Computed values

elemental silicon-I, silicon self-interstitial (Si_i), minimum-energy configuration at every charge state by HSE06 hybrid DFT -> P_min (q = 0), lowest principal value of the elastic dipole tensor Pij (P > 0 for expansion) 3.0 eV, second-largest principal component of the elastic dipole tensor for charge state 0 (positive if the defect expands the lattice) 6.0 eV, maximum eigenvalue of the elastic dipole tensor Pij for q = 0 (positive = expansive) 14.0 eV
a single Au adatom on θ-TaN(0001), with a full layer of NH in the places of the next N by rev-vdW-DF2 (remark: the same calculation in r2SCAN+rVV10 missed its lab check on metal adatoms; an idealized termination) -> Ead, free-atom reference (negative for exothermic adsorption) -1.263 eV
Nb_Mo + H adatom pair in a suspended 2H-MoSe2 monolayer by r2SCAN+rVV10 (remark: the same atoms are lower as another defect; such values missed their lab check) -> (0/-) level relative to the valence band maximum 1.70 eV, (0/-) level's depth below the conduction band minimum -0.13 eV, (0/-1) charge transition level relative to the vacuum level -3.88 eV
clean Cu(100), ordered monolayer of the phosphonic acid C10H6F17O3P (R-PO(OH)2 → RPO3* + H2, R = 1H,1H,2H,2H-perfluorodecyl), 3.16 molecules/nm², 1 per cell by optB88-vdW on rev-vdW-DF2 geometries (remark: not checked against measurements) -> energy of reaction per attached molecule starting from the unfunctionalised substrate and the gas (negative if downhill) -2.54 eV
tetragonal ZrO2 (P42/nmc) with cation sites 6.25% occupied by La and O sites 1.56% vacant for compensation and 3.12% vacant uncompensated, no applied stress, one SQS realization with cell contents Zr30La2O61 by HSE06 hybrid DFT (remark: not checked against measurements) -> shortest lattice parameter of the pseudocubic cell 5.107 Å, middle pseudocubic lattice parameter 5.111 Å, maximum pseudocubic lattice parameter 5.220 Å
the gas-phase dissociation CuHF⁻ → CuF + H⁻ by ωB97M-V//ωB97X-D3(BJ) (remark: not checked against measurements) -> 0 K dissociation energy 4.09 eV
the reaction CH2CH* → C2H2* + H* on N/Ti-terminated TiN(100) by harmonic transition-state theory on rev-vdW-DF2 (remark: this method missed its lab check on barriers) -> log10 k_fwd (s⁻¹) at 200 °C -4.1, log10 k_fwd (s⁻¹) at 300 °C -1.4, log10 k_fwd (s⁻¹) at 400 °C 0.5, log10(k_rev/s⁻¹) at 300 °C, per site at unit coverages 10.8
beta-Si3N4 (P63/m), C on Si's site, in its lowest form at each charge by r2SCAN meta-GGA (remark: not checked against measurements) -> minimum principal component of the elastic dipole tensor, charge state -2, Fermi level at the valence band maximum (positive for expansion) -7.5 eV, second-largest principal value of the elastic dipole tensor Pij at q = -2 with the Fermi level at the valence band edge (positive sign for expansion) -5.9 eV, P1 in the -2 charge state for EF = Ev (elastic dipole principal values ordered P1 ≥ P2 ≥ P3, positive for dilatation of the crystal) 6.9 eV
B3 aluminium phosphide, indium on the aluminum site (InAl), uncharged by PBEsol (partly with r2SCAN force constants) + T-matrix (remark: not checked against measurements) -> frequency of resonant phonon scattering 2.2 THz
initially bare Si0.5Ge0.5(100), with buckled dimers (p(2×2)), after adsorbing 13.1 Br per nm², reaction 1/2 Br2(g) → Br(surface), surface area of 1.23 nm² per cell by r2SCAN+rVV10 (remark: this method missed its lab check on metals; a rebuilt layer, which a real surface needn't reach; one random arrangement of the alloy) -> ΔEr averaged over coverage from 0 to this value -1.63 eV, mean differential reaction energy over the coverage step from 9.8 per nm² to this coverage -1.30 eV
sapphire (aluminium oxide), germanium on the aluminum site (GeAl) by r2SCAN meta-GGA -> unpaired electron count at charge +1 0.0, unpaired electron count at charge -1 0.0, unpaired electron count at charge -2 1, unpaired electron count at charge -3 0.0, Ge local moment for q = -2 (PAW sphere) 0.40 μB
gas-phase ion-pair formation e⁻ + IrCp(C4H6) → IrCp⁻ + 1,3-C4H6⁺ + e⁻, ligand: butadiene by ωB97M-V//ωB97X-D3(BJ) (remark: not checked against measurements) -> thermochemical onset at 0 K 12.32 eV
the sublimation Zr2(NMe2)8(s) → Zr2(NMe2)8(g), molecular crystal, space group C2/c, 2 formula units per primitive cell, hypothetical packing copied from the Hf analogue by rev-vdW-DF2 (remark: this method missed its lab check on differences between like compounds; this functional's sublimation energies depend on the pseudopotentials) -> vibrationless sublimation energy Δ_subE at 0 K 144.2 kJ mol⁻¹, enthalpy change on sublimation at 298 K 141.3 kJ mol⁻¹, ΔE (crystal → unrelaxed gas-phase molecules) 147.7 kJ mol⁻¹, intramolecular energy change on going from the crystal conformation to the relaxed gas-phase conformation -3.5 kJ mol⁻¹
pristine RuAl(110), surface Al atom (bonded to 6 Ru and 2 Al, and to N and Ta of the adsorbate; 0.2 Å above the adsorbate-free surface's top heavy atom) beside reacted Ta(NMe2)5 (split into C8H24N4Ta (on Al and Ru), C2H5N (on Al and Ru) and H (on Ru)), surface concentration Γ = 1.00 nm⁻² by PBEsol ΔSCF on r2SCAN+rVV10 geometries (remark: its lab check passed, but had no case like this; other products may be lower) -> Al 2p3/2 core-level shift with respect to the substrate line 0.89 eV
Si-terminated Mo5Si3(110) with an adlayer of OH, in-plane cell area 1.01 nm² by optB88-vdW//rev-vdW-DF2 (remark: not checked against measurements) -> adlayer formation energy per adsorbate at 13.9/nm², with gaseous H2O and H2 as reference states -0.87 eV
4H-SiC (P63mc), Zn on C's site, 4H polytype, hexagonal (h) C site, charge +1, 3 unpaired electrons, no free-carrier scattering, 1e20 defects/cm³ by HSE06 (partly with r2SCAN force constants) + T-matrix and Boltzmann transport (remark: the same calculation in r2SCAN missed its lab check on dopants that give free carriers; the defect's scattering is probably a little low; leaves out scattering by the defect's spin or reorientation; from a small supercell, whose images affect the defect strongly) -> κL (⊥ c, 300 K) 182 W/(m K), lattice thermal conductivity along the c axis at 300 K 160 W/(m K)
amorphous mixed oxide of indium, gallium and zinc in the atomic proportions 1:2:1, Ga atom (bonded to 4 O; 3.42 Å from the defect) at an O vacancy holding two H (charge +2; as one H on metal and a hydroxyl; the missing O was bonded to 2 In, 1 Ga and 1 Zn; nearest metals Zn at 2.0 Å, Ga at 2.1 Å, In at 2.5 Å, In at 2.9 Å and Ga at 3.2 Å) by r2SCAN meta-GGA (remark: such values missed their lab check; a learned potential made the glass) -> C_Q(⁷¹Ga) 8.6 MHz, quadrupolar asymmetry 0.61
coincidence interface of Cu(111) with Al-terminated wurtzite AlN(0001), surface cell ratio 13:9, misorientation 13.9°, ε1 = -2.2% and ε2 = -2.2% in AlN by r2SCAN meta-GGA (remark: not checked against measurements; an idealized interface) -> W_sep, cleavage plane in Cu behind its interfacial layer 2.78 J m⁻²
organosilicate glass (SiCOH) with 25% of its bridges as Si-CH2-Si (Si32C16O48H32 model), reaction Si-O + HBr → Si-Br + H-O of one molecule with one Si-O bond, transition state for attack on a representative 1.6 Å Si–O bond, attacked Si coordinated by 4 O, leaving O by 2 Si at 158° to that bond by r2SCAN+rVV10 (remark: the glass is a bond-switching model; the attacked bond doesn't fully break) -> net Bader charge of the silicon atom under attack 3.25 e, leaving O Bader charge -1.55 e, Bader charge on the Br atom of the molecule -0.77 e, net Bader charge on the transferring H 0.68 e
monolayer MoS2, with one top S in 16 missing, etch step HF(g) → F (on 1 Mo) + H (on 2 Mo) (HF splitting its H-F bond, starting over Mo and S), 1.40 nm² cell by transition-state theory on RPBE//r2SCAN+rVV10 (remark: not checked against measurements) -> log10 of the forward rate per vacant site (s⁻¹) from the gas at a reactant partial pressure of 1 Torr and 25 °C -10.7, log10 of the forward rate per vacant site (s⁻¹) from the gas at a reactant partial pressure of 1 Torr and 250 °C -5.0, log10 of the forward rate per vacant site (s⁻¹) from the gas at a reactant partial pressure of 1 Torr and 600 °C -1.8
HfO2/SiO2 on Si(001) (model 2), mean line of the regular Si atoms inside the amorphous SiO2 on the channel's lower face in a stack by r2SCAN ΔSCF on HSE06 geometries (remark: one small model of the interface; includes this model's interface dipole) -> Si 2p CEBE (zero at EV of Si, scale calibrated to one measured line) 102.89 eV
gaseous WS, name: tungsten monosulfide by B2GP-PLYP-D3(BJ)//ωB97X-D3(BJ) (remark: a ground state's spin is unsure; spin-contaminated) -> electronic energy of the quintet relative to the triplet 0.23 eV
ZrPtGa (P-62m), r2SCAN structure by r2SCAN + SOC + Boltzmann transport with a constant mean free path (remark: not checked against measurements) -> orbital contribution to the transverse MR ratio (3-axis avg., B·λ = 100 T·nm) 0.75 %, orbital contribution to the transverse MR ratio (3-axis avg., B·λ = 1000 T·nm) 46 %, orbital LMR at B × MFP = 100 T nm (mean of three axes) 0.48 %, orbital LMR at B × MFP = 1000 T nm (mean of three axes) 25 %
H_i near the HfO2/SiO2/Si0.75Ge0.25(001) interface (Si0.75Ge0.25 strained to Si), 1.6 Å into the amorphous SiO2 from interface 1, the upper (001) face of Si0.75Ge0.25 against SiO2, bonded to 1 O at charge +1, bonded to 1 Si at charge -1 by HISS (remark: one site in one model; one charge is only metastable; a lower state of another sort isn't counted; its depth differs with its charge; the same calculation in HSE06 missed its lab check) -> defect transition level (+1/0) above EV of Si0.75Ge0.25 1.31 eV
zinc-blende ZnTe, antimony on the zinc site (SbZn) by DD-RSH-CAM -> no-phonon line energy for hole trapping by the defect in charge state 0 1.48 eV, relaxation energy for hole capture in charge state 0 0.38 eV, mean phonon energy ħω for hole capture at q = 0 11 meV, S (Huang–Rhys, lower bound) for h⁺ capture at q = 0 33.8, classical activation barrier to radiationless hole capture at a centre of charge 0 0.79 eV, PL peak position for radiative hole capture by the 0 charge state 1.10 eV
a-InGaZnO4 (low density, 5.24 g/cc), Ga atom (bonded to 4 O; to 5 O without the defect; 2.27 Å from the defect) at an O vacancy holding one H (charge -1; as H on metal; the missing O was bonded to 1 In, 2 Ga and 1 Zn; nearest metals Zn at 1.6 Å, In at 2.0 Å, Ga at 2.3 Å, In at 3.2 Å and Ga at 3.4 Å) by r2SCAN meta-GGA (remark: not checked against measurements; a learned potential made the glass; it may ionize in a larger cell; metals trap two of the electrons, and in HSE06 such forms are almost never as stable as charge +1; without the cell's charged background, about 0.2 eV higher per unit of positive charge; with the core hole its sign may differ) -> Ga 1s binding energy shift in the initial-state approximation, relative to the Ga mean in the pristine film -0.10 eV, initial-state Ga 1s core-level shift (CLS) from the same atom's binding energy in the pristine structure 0.47 eV
cubic iridium (Fm-3m, cubic), uniaxial deformation normal to the (100) planes, Poisson effect suppressed by r2SCAN meta-GGA -> ΔV/V0 at 1.2% tensile strain 1.2 %, ΔV/V0 at 3% tensile strain 3.0 %, ΔV/V0 at 6% tensile strain 6.0 %, ΔV/V0 at 9% tensile strain 9.0 %
CH3C(O)O adsorbed on Mo(321) by rev-vdW-DF2 (remark: this method missed its lab check) -> formation energy (gas-phase references: CH4, H2O, H2) -0.17 eV
clean Ni(100) surface after uptake of 12.5 S atoms/nm², removal of one surface atom as Ni(g), surface area of 0.96 nm² per cell by RPBE//r2SCAN+rVV10 (remark: not checked against measurements; a rebuilt layer, which a real surface needn't reach; an upper bound; its electronic state is in doubt; this coverage is unstable against its neighbours, or a lower structure was missed) -> energy cost of removal at the easiest site found, with any ligands abstracted from the surface 4.52 eV
polar orthorhombic ZrO2 (space group 29) with cation-site Ba at 3.12% and compensating O vacancies on 1.56% of the O sublattice, stress-free boundary conditions, one quasirandom Zr31BaO63 simulation cell, whole-cell polarization switching that swaps polar and spacer layers by DFT (PBEsol) (remark: not checked against measurements) -> ferroelectric switching energy barrier 48.7 meV per formula unit, ΔE(reversed − initial), same dopant site occupancy 26.4 meV per formula unit, ferroelectric polarization Ps along c, half of the total reversal 2P_s 48.9 μC/cm²
reaction Al(CH3CH(CH2)CH3)Cl2* → AlCl2* + CH3CH(CH2)CH3* on Al/Sc-terminated Al3Sc(111) by rev-vdW-DF2 (remark: this method puts whole depositions too far uphill) -> surface reaction energy ΔE, each adsorbate in its own cell 0.28 eV
the gas-phase dissociative ionization e⁻ + Al(SiMe3)Cl2 → Al(SiMe3)Cl + Cl⁺ + 2 e⁻ by ωB97M-V//ωB97X-D3(BJ) (remark: not checked against measurements) -> thermochemical onset at 0 K 18.05 eV